InV3O8 (Pnnm)
functional: PBE+U
formation enthalpy: -2.33 eV/atom

Ge5Si3C4 (Pm)
functional: DFT-LDA
remark: doubtful: it includes the strain energy of another functional's geometry
formation enthalpy: 0.48 eV/atom